Computed values

Task: estimate the rev-vdW-DF2 result for the band of the umbrella of CH3 bonded to Si (2 modes per cell) at the reacting site after the step O-H* + SiMe3(OEt) → O-SiMe2(OEt)* + CH4 on α-cristobalite SiO2(101) with 4.9 single silanols per nm² (1.6 nm² cell) (remark: such values missed their lab check in r2SCAN+rVV10; the product may have lower forms).
Answer: harmonic wavenumber (intensity-weighted mean) 1250 cm-1

Task: estimate the PBEsol at r²SCAN's lattice result for a silicon–vacancy defect pair (Si_Ga–V_As) in zinc-blende gallium(III) arsenide in F-43m (charge 0, Cs symmetry, local vibrational mode: the 3rd highest of 3) (remark: may lie within the host's longitudinal optical band).
Answer: harmonic wavenumber (64-site cell, one k-point) 282 cm-1

Q: What does rev-vdW-DF2 give for the band of the Si-H stretch of SiH3 bonded to O (the 2nd highest in wavenumber of 3 such; one mode per cell) at the reacting site after the step O-H* + SiH3(NiPr2) → O-SiH3* + HNiPr2 on amorphous InGaZnO4 surface model (OH coverage = 6.9 nm⁻²) (simulation cell of 1.2 nm²) (remark: such values missed their lab check in r2SCAN+rVV10; one small patch, and a learned potential made the glass; the product may have lower forms)?
A: The harmonic wavenumber is 2105 cm-1.

Q: What does r²SCAN+rVV10 give for a gain peak (mostly the C-H stretch of CH2 bonded to C and Ga) in the infrared difference spectrum (after less before, reacting groups only, field normal to the surface, 20 cm-1 line width) of the step O-H* + GaEt3 → O-GaEt2* + C2H6 on hydroxyl-terminated monoclinic HfO2(-111) with 2.3 terminal and 2.3 bridged OH per nm² (simulation cell of 1.3 nm²) (remark: such values missed their lab check in r2SCAN+rVV10; the product may have lower forms)?
A: The harmonic wavenumber is 2940 cm-1.

Task: estimate the rev-vdW-DF2 result for the band of the umbrella of GeH3 bonded to Ge (mixed with the umbrella of GeH3 bonded to Si; one mode per cell) at the reacting site after the step Ge2H6(g) → GeH3* + GeH3* (at two bonded surface atoms (bare Si and bare Ge)) on otherwise hydrogen-terminated Si(110) surface (simulation cell of 1.3 nm²) (remark: the product may have lower forms).
Answer: harmonic wavenumber 740 cm-1

Task: estimate the HSE06 at r²SCAN's lattice result for a chlorine–phosphorus defect pair (Cl_C–P_Si) in 4H-silicon carbide in P63mc (4H polytype, charge +2, Cs symmetry, local vibrational mode: the highest of 3, mostly of atoms other than the defect's P, in a phonon gap) (remark: its lab check passed, but had no case like this).
Answer: harmonic wavenumber 711 cm-1

Task: estimate the PBEsol result for the band of the umbrella of CH3 bonded to C (one mode per cell) at the reacting site after the step Pt(MeCp)Me3 → Pt(MeCp)Me2* + Me* on ruthenium(0001) carrying a quarter monolayer of oxygen in hcp hollows, (2×2) (simulation cell of 1.0 nm²) (remark: such values missed their lab check in r2SCAN+rVV10; the product may have lower forms).
Answer: harmonic wavenumber 1334 cm-1

Task: estimate the HSE06 at r²SCAN's lattice result for an iron–phosphorus defect pair (Fe_Ga–P_N) in wurtzite gallium(III) nitride in P63mc (charge 0, C3v symmetry, local vibrational mode: the 2nd highest of 2, mainly a stretch of Fe-P, in a phonon gap) (remark: its lab check passed, but had no case like this).
Answer: harmonic wavenumber 448 cm-1

Task: estimate the PBEsol result for the band of the Si-N stretch of NH2 bonded to Si (mixed with the motion of the slab's own bonds; one mode per cell) at the reacting site before the step N-H* + SiHCl3 → N-SiHCl2* + HCl on β-phase Si3N4 (0001) surface with areal densities of 6.0 NH2/nm² and 6.0 NH/nm² (simulation cell of 1.5 nm²) (remark: such values missed their lab check in r2SCAN+rVV10).
Answer: harmonic wavenumber 821 cm-1

Task: estimate the r²SCAN result for a silicon–hydrogen defect pair (Si_La–H_i) in A-lanthanum(III) oxide (charge 0, Cs symmetry, local vibrational mode: the 2nd highest of 7).
Answer: harmonic wavenumber 915 cm-1, harmonic wavenumber (70-site cell, one k-point) 895 cm-1, harmonic wavenumber (D in place of the defect's H) 670 cm-1, harmonic wavenumber (³⁰Si in place of ²⁸Si at the defect's Si) 914 cm-1 and harmonic wavenumber (¹⁸O in place of ¹⁶O at an O 1.65 Å from the defect's Si) 913 cm-1

Task: estimate the PBEsol at r²SCAN's lattice result for a tin–carbon defect pair (Sn_C–C_i) in diamond (carbon) (charge -2, Cs symmetry, local vibrational mode: the 3rd highest of 6 found about its light atoms, mostly of atoms other than the defect's C) (remark: the defect has a further local mode, which wasn't calculated).
Answer: harmonic wavenumber 1494 cm-1

Task: estimate the PBEsol result for the band of the skeletal bend at Ru bonded to six C and three Mo (one mode per cell) at the reacting site after the step Ru(dmbd)(CO)3 → Ru(dmbd)(CO)2* + CO* (dmbd = 2,3-dimethylbutadiene) on pristine Mo(110) (simulation cell of 1.1 nm²) (remark: such values missed their lab check in r2SCAN+rVV10; the product may have lower forms).
Answer: harmonic wavenumber 463 cm-1

Task: estimate the rev-vdW-DF2 result for the band of the bend of IrH bonded to 9 Ir (the higher in wavenumber of 2 such; one mode per cell) at the reacting site after the step H2 → H* + H* (H2 dissociates at a bond to H) on pristine Ir(111) (simulation cell of 1.0 nm²) (remark: such values missed their lab check in r2SCAN+rVV10; the product may have lower forms).
Answer: harmonic wavenumber 446 cm-1

Task: estimate the r²SCAN+rVV10 result for the band of the rock of CH3 bonded to N (the higher in wavenumber of 2 such; 4 modes per cell) at the reacting site after the step Hf(NMe2)4 → Hf(NMe2)3* + NMe2* on clean AlN(10-10) slab (simulation cell of 0.9 nm²) (remark: the product may have lower forms).
Answer: harmonic wavenumber (intensity-weighted mean) 1261 cm-1 and harmonic wavenumber with D in place of H 1158 cm-1

Task: estimate the r²SCAN+rVV10 result for a gain peak (mostly the antisymmetric Ge-H stretch of GeH3 bonded to Ge) in the infrared difference spectrum (after less before, reacting groups only, field normal to the surface, 20 cm-1 line width) of the step GeH4(g) → GeH3* + H* (at the two atoms of one dimer (bare Ge and bare Ge)) on clean Ge(001)-2×1 (2.6 nm² cell) (remark: the product may have lower forms).
Answer: harmonic wavenumber 2142 cm-1

Q: What does r²SCAN+rVV10 give for the band of the symmetric Mo-O stretch of O bonded to two Al and Mo (mixed with the skeletal bend at Al bonded to six O; bend of OH bonded to two Al; one mode per cell) at the reacting site before the step O-H* + (O)2MoF4* → (O)3MoF3* + HF (earlier: MoF6 binds at O-H and loses F as HF, then the grafted group loses F as HF to another O-H) on hydroxylated α-Al2O3(0001), with 15.3 bridging OH per nm² (1.4 nm² cell) (remark: such values missed their lab check in r2SCAN+rVV10)?
A: The harmonic wavenumber is 817 cm-1.

Q: What does HSE06 at r²SCAN's lattice give for N on O's site next to a vacancy of Al in rhombohedral LaAlO3 in R-3c (charge +1, C1 symmetry, local vibrational mode: the 2nd highest of 2, an asymmetric O-N-O stretch) (remark: its lab check passed, but had no case like this)?
A: The harmonic wavenumber is 979 cm-1.

Q: What does PBEsol give for a chlorine–oxygen defect pair (Cl_S–O_S) in molybdenite (molybdenum(IV) sulfide) in P63/mmc (2H polytype, at the measured lattice, charge +1, C3v symmetry, local vibrational mode: the highest of 3)?
A: The harmonic wavenumber is 520 cm-1.

Q: What does HSE06 at r²SCAN's lattice give for a nitrogen–silicon defect pair (N_O–Si_Zr) in baddeleyite (zirconium oxide) (charge -1, at a 4-fold site of O, C1 symmetry, local vibrational mode: the 3rd highest of 3, shared by the defect's Si and N) (remark: its lab check passed, but had no case like this; may lie within the host's longitudinal optical band)?
A: The harmonic wavenumber is 833 cm-1.

Q: What does PBEsol at r²SCAN's lattice give for an oxygen–hydrogen defect pair (O_P–H_i) in zinc-blende indium(III) phosphide in F-43m (charge +2, Cs symmetry, local vibrational mode: the 3rd highest of 5, a bend or wag of H across its bond to O) (remark: the structure may be metastable in r2SCAN)?
A: The harmonic wavenumber (64-site cell, one k-point) is 564 cm-1.